| Formula | Space group | Case | Method | Remark | Result |
|---|---|---|---|---|---|
| triclinic Pt5Sn | P-1, #2 | - | HSEsol | - | density of states N(E) averaged over approximately EF ± 0.4 eV 0.506 states/eV per atom |
| monoclinic La4Ga2Si3Ge3 | C2, #5 | - | r²SCAN+SOC | - | density of states N(E) averaged over approximately EF ± 0.4 eV 0.389 states/eV per atom |
| orthorhombic In3Al2P3As2 | Imm2, #44 | biaxial ε∥ = +1%, (001) plane | WC | - | cell volume per atom 25 Å³ per atom |
| trigonal In2GaSb3 | P3m1, #156 | - | MACE-MPA-0 (machine-learned potential) | - | min. optical phonon freq. at Γ (imag. as negative) 23.25 cm⁻¹ |
| orthorhombic MoNbAl6 | Cmmm, #65 | - | DFT-LDA | - | calculated Eg 0.0 eV |
| orthorhombic W4Si3Ge5 | Imm2, #44 | under 5 GPa pressure | DFT (PBEsol) | - | density of states N(E) averaged over approximately EF ± 0.4 eV 0.206 states/eV per atom |
| cubic BeZn3Se4 | P-43m, #215 | - | r2SCAN meta-GGA | - | highest Gamma-point phonon wavenumber of the calculated cell 446.3 cm⁻¹; ΔE_mix vs. F-43m ZnSe and F-43m BeSe 16.68 meV/atom |
| tetragonal RbZn4P2As | P4/mmm, #123 | - | r2SCAN meta-GGA | without LO-TO splitting | ω_max(Γ) 313 cm⁻¹ |
| solid hydrogen peroxide (HO) | P4_12_12, #92 | - | MACE-MPA-0+D3(BJ) (machine-learned potential) | without LO-TO splitting | ω_max(Γ) 3139 cm⁻¹ |
| AuAlS2 | P42/m | - | MN15-L | - | mh* (harmonic average over directions) 0.910 m_0 |
| CaHe2TiF6 | Fm-3m | - | DFT-LDA | - | E_form -3.1 eV/atom |
| tetragonal TaNbMn2 | P4/mmm, #123 | - | BEEF-vdW | - | E_form -0.2 eV/atom |
| tetragonal GePbS4 | I-4, #82 | - | r2SCAN meta-GGA | doubtful | electron band mass 0.41 m_0 |
| orthorhombic SiS2 | - | ε_[100] = -1.5%, uniaxial | rVV10 | - | total energy per atom referenced to zero strain 0.106 meV/atom; tension-positive uniaxial stress -0.093 GPa |
| In6GaAlAs8 | R3m | on the lattice of In6GaAlP8 | HSE06 hybrid DFT | - | calculated Eg 1.0 eV |
| Zr3Ti3Te4 | Amm2 | +2% uniaxial strain along [100] | r²SCAN-L | doubtful | density of states N(E) averaged over approximately EF ± 0.2 eV 0.529 states/eV per atom |